{"compound": "Cu₂Se₃O₁₀", "space_group": "No. 1", "method": "r2SCAN+U+rVV10", "theoretical density [g/cm^3]": 4.20, "energy above the convex hull of competing phases [meV per atom]": 67}
{"compound": "Ga₄Hf₁₂Y₆N₉", "space_group": "No. 12", "method": "r²SCAN", "bulk elastic modulus [GPa]": 155}
{"compound": "CoSrGe₂", "space_group": "No. 63", "system": "(130) facet", "method": "r²SCAN", "remark": "perhaps lowered by a distortion", "surface energy [J/m^2]": 0.9}
{"compound": "iron(II) pyrophosphate", "space_group": "No. 2", "method": "r2SCAN+U", "formation energy [eV atom⁻¹]": -2.2}
{"compound": "Ir₃O", "space_group": "No. 147", "method": "SCAN", "remark": "the magnetic order is undecided", "magnetization M [μB per atom]": 0.1}
{"compound": "ordered Sn₀.₅Ge₀.₅I₂", "space_group": "No. 10", "method": "r²SCAN", "magnetization M [μB per atom]": 0.0}
{"compound": "WGa₂Zn₃Li₆S₁₂", "space_group": "No. 16", "system": "(001) facet", "method": "r²SCAN", "surface energy [J/m^2]": 0.4}
{"compound": "Ba₃GeO₅", "space_group": "No. 140", "method": "r²SCAN", "calculated VBM–CBM gap [eV]": 3.6}